First-principles data

When CsCl-type AlPd is calculated with r2SCAN, the lattice parameter a is 3.052 Å, the ρ_calc is 7.792 g/cm³, the mean distance to the closest neighbouring atom is 2.643 Å and the average bond length from Al to its 8 closest atoms is 2.643 Å. In the lab, AlPd (Pm-3m) shows a = 3.046 Å (CsCl type (B2), high-temperature form, X-ray diffraction) and a density of 7.812 g/cm³ (cubic, phase stable above 1128 K, X-ray).

We ran optB88-vdW on Ga3BaGe [I4mm] and found that its density of states within about 0.4 eV of the Fermi energy is 0.311 states/eV per atom.

When In3P2As [I-4m2] is calculated with MACE-MPA-0 (machine-learned potential), the volume per atom is 27.6 Å³ per atom.

We ran HSE06 on PbSnTeSe [Pm] (1 + 1 superlattice) and found that its volume per atom is 32.5 Å³ per atom.